DFT results

formula & method & equilibrium interfacial distance d0 [Å] \\
\hline
Zn(0001)/Ta₃N₅(110) (pseudobrookite type) interface & r2SCAN+rVV10 & 2.11 \\
CoAl(110)/MgF₂(101) (rutile type) interface & r2SCAN+rVV10 & 2.11 \\
Zn(0001)/Hf-terminated SrHfO₃(101) (orthorhombic perovskite type) interface & r2SCAN+rVV10 & 2.53 \\
Ag(111) on TiO2-ended SrTiO3(001) (cubic perovskite structure) & r2SCAN+rVV10 & 2.49 \\
Ir(001)/C(111) (diamond structure) interface & r2SCAN+rVV10 & 1.90 \\
Fe(110)/Nb₂O₅(111) (B-type pentoxide type) interface & r2SCAN+rVV10 & 1.41 \\
Pd(001) on B-ended TiB2(0001) (aluminium diboride structure) & r2SCAN+rVV10 & 1.76 \\
Cr(110)/AlPO₄(101̄2) (berlinite type) interface & r2SCAN+rVV10 & 1.24 \\